zinc-blende gallium arsenide (space group F-43m), H_i–Mg_Ga center, charge -1, spin 1/2, about Cs symmetry, nucleus: Ga with 4 As at 2.41 to 2.47 Å, 4.86 Å from the atom with the most spin by r²SCAN on HSE06 geometries (remark: this charge is never the stable one; not fully relaxed; the isotropic part lacks core polarization; in a test radical the isotropic part was over 25% off the all-electron value) => isotropic ⁶⁹Ga hyperfine coupling a 213 MHz, axial ⁶⁹Ga hyperfine coupling b (A∥ = a + 2b) 5.68 MHz
wurtzite zinc oxide, H_i–N_O center, total spin moment of 1 μB in the +3 charge state and 0 μB in the +2 charge state by HISS (remark: one charge is never the lowest (negative U); the pair isn't bound at some charges; such values missed their lab check) => vertical emission energy if radiative (electron capture at charge +3) 1.25 eV, vertical photoionization energy (hole release from charge +3) 2.21 eV
iridium (space group Fm-3m), cleavage fracture along a (111) sheet of F_i defects, 3.91 F atoms/nm² (1 per 4 primitive surface cells), charge-neutral supercell, cleaved between atomic layers 2.22 Å apart by r²SCAN+rVV10 on r²SCAN geometries (remark: not checked against measurements; r2SCAN probably overstates the clean faces' magnetism) => change in the relaxed work of separation per F atom (its segregation energy from the crystal to the new surface, negative if it embrittles) -6.96 eV, relative change in the relaxed work of separation (from the pure crystal's) -73.9 %, relaxed work of separation (both faces together) 1.541 J/m²
Ge(100)-(2×1) surface made up of H–Ge–Ge–SH dimers with all SH groups on one side of the row, band of the antisymmetric deformation of CH3 bonded to Si (6 modes per cell) at the reacting site after the step S-H* + SiMe3(NMe2) → S-SiMe3* + HNMe2, 1.3 nm² per periodic cell by PBEsol (remark: not checked against measurements; the product may have lower forms; rough, from few k-points) => infrared intensity (per cell, summed over both in-plane directions) 45 km/mol
amorphous indium zinc oxide with an atomic In:Zn ratio of 2:1, hydroxyl's H at interstitial H (charge -1; with two electrons trapped on metals) by LAK on r²SCAN geometries (remark: such values missed their lab check, which had only other elements; a learned potential made the glass; most sites may ionize in a larger cell; some sites aren't minima in HSE06; most sites include a lasting rearrangement of the glass; most sites are probably less stable than at charge +1) => size of the quadrupole coupling C_Q of ²H (mean over the 6 sites where its O is bonded to 3 In) 0.231 MHz, size of the quadrupole coupling C_Q of ²H (mean over the 3 sites where its O is bonded to 1 In and 1 Zn) 0.220 MHz, size of the quadrupole coupling C_Q of ²H (mean over the 9 sites where its O is bonded to 1 In and 2 Zn) 0.259 MHz
bilayer of a-HfO2 on top of a-SiO2, Hf atom (bonded to 1 H at 1.90 Å and 6 O at 1.98 to 2.50 Å; bonded to the added H; 3.5 Å into the amorphous HfO2 from the interface) at interstitial H (charge -1; 2.9 Å into the amorphous HfO2 from the interface) in a stack by r²SCAN ΔSCF on HSE06 geometries (remark: atoms' shifts narrowly missed their lab check; one small model of the interface; includes a wider rearrangement of the stack; the frozen core made Hf's shifts 21% too large in test molecules) => core-level Hf 4f binding-energy shift (relative to the mean line inside the amorphous HfO2 without the defect) -0.46 eV
silicon-I, Pt_Si–Ge_Si center, total spin moment of 1 μB in the +1 charge state and 0 μB in the 0 charge state by HISS (remark: the spin is unsure; the pair isn't bound at some charges; such values missed their lab check) => emission width at 0 K (hole capture at charge 0) 0.12 eV
Mo3Si(110) surface reaction MoCl3* → MoCl2* + Cl* (Si-terminated slab, 17.7 at./nm² of preadsorbed Si), slab cell with a surface area of 1.35 nm² by RPBE//rev-vdW-DF2 (remark: this method puts whole depositions too far uphill; the surface itself rearranges; an adsorbed state may be short-lived; the search may have missed a lower arrangement of the layer) => reaction energy (each species adsorbed separately) -0.71 eV
amorphous InGaZnO4 with 6.9 OH per nm², band of the O-H stretch of weakly hydrogen-bonded OH bonded to Ga and In (one mode per cell) at the reacting site after the step O-SiH2(NEt2)* + H2O → O-SiH2(OH)* + HNEt2 (earlier: SiH2(NEt2)2 binds at O-H and loses NEt2 as HNEt2), 1.2 nm² cell by r²SCAN+rVV10 (remark: such values missed their lab check in r2SCAN+rVV10; one small patch, and a learned potential made the glass; the product may have lower forms) => harmonic wavenumber 3697 cm-1, harmonic wavenumber with D in place of H 2692 cm-1
Al(CH3CH(CH2)CH3)3 adsorbed on Al/Ni-terminated NiAl(110) precovered with 1.8 CH3CH(CH2)CH3 per nm², slab cell with a surface area of 1.64 nm² by r²SCAN+rVV10//rev-vdW-DF2 (remark: the same calculation in rev-vdW-DF2 missed its lab check on clean surfaces; an adsorbed state may be short-lived) => adsorption energy (negative if bound) -1.37 eV
hydroxylated monoclinic HfO2(-111), with 2.3 terminal OH and 2.3 bridging OH per nm², N atom (in C8H20N2OTa; bonded to 2 C and Ta) of the adsorbed product of the step O-Ta(NtBu)(NEt2)2* + H2O → O-Ta(NtBu)(NEt2)(OH)* + HNEt2 (earlier: Ta(NtBu)(NEt2)3 binds at O-H and loses NEt2 as HNEt2), coverage 0.76 per nm² by r²SCAN ΔSCF on r²SCAN+rVV10 geometries (remark: not checked against measurements; the product may have lower forms) => core-level N 1s binding-energy shift (relative to N bonded to 2 C and Ta in gaseous Ta(NtBu)(NEt2)3) 0.36 eV, initial-state part of the N 1s shift (relative to N bonded to 2 C and Ta in gaseous Ta(NtBu)(NEt2)3) 1.18 eV, final-state (screening) part of the N 1s shift (relative to N bonded to 2 C and Ta in gaseous Ta(NtBu)(NEt2)3) -0.82 eV
w-aluminum nitride, Na_i center, net charge +1 e by HSE06 (partly with r²SCAN force constants) + T-matrix (remark: not checked against measurements; the defect's scattering is probably a little low; a charged defect's resonance can depend on the cell's size) => lowest resonant phonon-scattering frequency (sharp or broad, from the scattering phase shifts) 7.1 THz
amorphous indium zinc oxide with an atomic In:Zn ratio of 1:5, O atom (bonded to 4 Zn; 3.37 Å from the defect) at an O vacancy (charge 0; the missing O was bonded to 1 In and 3 Zn; nearest metals Zn at 1.7 Å, Zn at 1.9 Å, Zn at 2.0 Å, In at 2.6 Å and Zn at 3.1 Å) by r2SCAN (remark: such values missed their lab check; a learned potential made the glass; it may ionize in a larger cell) => quadrupole coupling C_Q of ¹⁷O -2.70 MHz, field-gradient asymmetry η 0.88
low-cristobalite SiO2(101) (single-silanol coverage: 4.9 nm⁻²), band of the O-C stretch of CH3 bonded to O (the 3rd highest in wavenumber of 3 such; one mode per cell) at the reacting site before the step O-Hf(OMe)3* → O-HfH(OMe)2* + H2C=O (earlier: Hf(OMe)4 monomer binds at O-H and loses OMe as MeOH), 1.6 nm² per periodic cell by rev-vdW-DF2 (remark: such values missed their lab check in r2SCAN+rVV10) => harmonic wavenumber 1035 cm-1
amorphous indium gallium oxide with an atomic In:Ga ratio of 1:5, O atom (bonded to 3 Ga; 3.62 Å from the defect) at interstitial H (charge -1; as a hydroxyl; nearest metals Ga at 2.4 Å, Ga at 2.5 Å, In at 2.6 Å, Ga at 3.0 Å and Ga at 3.1 Å) by r2SCAN (remark: such values missed their lab check; a learned potential made the glass; metals trap two of the electrons, and in HSE06 such forms are almost never as stable as charge +1) => quadrupole coupling C_Q of ¹⁷O 4.63 MHz, field-gradient asymmetry η 0.64
rhombohedral LaAlO3 (space group R-3c), Sr on La's site, charge -1, atom: Al with 6 O at 1.89 to 1.92 Å, 3.3 Å from the defect by r2SCAN => Bader charge of Al (ground state) 2.52 e, change in the Bader charge of Al (from the perfect crystal) 0.00 e
amorphous phase of In-Ga-Zn-O with 3:1:1 cation stoichiometry, In atom (bonded to 6 O; 3.73 Å from the defect) at an O vacancy holding two H (charge +2; as one H on metal and a hydroxyl; the missing O was bonded to 4 In; nearest metals In at 2.1 Å, In at 2.5 Å, In at 2.6 Å, In at 3.1 Å and In at 3.7 Å) by r2SCAN (remark: not checked against measurements; a learned potential made the glass; without the cell's charged background, about 0.2 eV higher per unit of positive charge; with the core hole its sign may differ) => initial-state In 1s binding-energy shift (relative to its element's mean in the defect-free film) 0.05 eV, initial-state In 1s binding-energy shift (relative to the same atom without the defect) 0.00 eV
interstitial O in amorphous In-Ga-Zn oxide (In:Ga:Zn = 1:4:1), at a site where it rests at charge 0 as a peroxide ion, with O bonded to Ga at 1.90 Å, Zn at 2.00 Å, and O bonded to Ga at 2.00 Å, Ga at 2.18 Å, Fermi level at the conduction band minimum, against ½O2 by DD-PBE0 (remark: a learned potential made the glass; not checked against measurements, and a related check on crystals missed; one site in one model; a lower form exists) => formation energy (charge -2) -3.13 eV
amorphous Ga-Zn oxide (Ga:Zn = 2:1), O atom (bonded to 2 Ga and 1 Zn; 3.60 Å from the defect) at interstitial H (charge +1; as a hydroxyl; nearest metals Ga at 2.5 Å, Zn at 2.6 Å, Ga at 3.2 Å, Zn at 3.3 Å and Ga at 3.3 Å) by r2SCAN (remark: not checked against measurements; a learned potential made the glass; includes a lasting rearrangement of the glass; without the cell's charged background, about 0.2 eV higher per unit of positive charge; with the core hole its sign may differ) => initial-state O 1s binding-energy shift (relative to its element's mean in the defect-free film) -0.30 eV, initial-state O 1s binding-energy shift (relative to the same atom without the defect) 0.33 eV
ScAl (space group Pm-3m), vacancy-mediated migration of lanthanum, substitutional on the Sc site, paired with V_Sc by PBEsol on r²SCAN geometries (remark: not checked against measurements; may not be converged with the cell's size) => solute-vacancy binding energy (positive if they attract) 0.23 eV
boron arsenide (space group F-43m), uniaxial tension along [100] superimposed on a constant hydrostatic pressure of 4 GPa, other stress components relaxed, stress and strain relative to the hydrostatic state by RPBE (remark: not checked against measurements) => ideal tensile strength (first peak of the true stress) 51.1 GPa, engineering tensile strain at the peak stress 32.5 %
amorphous indium gallium oxide with an atomic In:Ga ratio of 3:1, O atom (bonded to 4 In; 1.98 Å from the defect) at interstitial H (charge +1; as a hydroxyl; nearest metals In at 2.7 Å, In at 2.7 Å, In at 2.8 Å, In at 2.9 Å and In at 3.0 Å) by LAK on r²SCAN geometries (remark: such values missed their lab check; a learned potential made the glass; includes a lasting rearrangement of the glass) => quadrupole coupling C_Q of ¹⁷O -2.38 MHz
β-Si3N4(0001) terminated with 6.0 NH2 and 6.0 NH groups per nm², reaction N-H* + V(NMe2)4 → N-V(NMe2)3* + HNMe2 (first ligand exchange), in-plane supercell area 1.50 nm² by r²SCAN+rVV10 (remark: this method missed its lab check on barriers) => activation barrier (from the adsorbed state) 1.41 eV, transition-state energy (relative to the separated reactants) 0.76 eV, reverse barrier (from the adsorbed products) 0.20 eV
interstitial W in amorphous W36Si14N50, relaxed from the largest voids, site-averaged by RPBE on r²SCAN geometries (remark: not checked against measurements; a learned potential made the glass; an estimate, as the glass settled further at some sites) => solution energy (against bulk W) 0.94 eV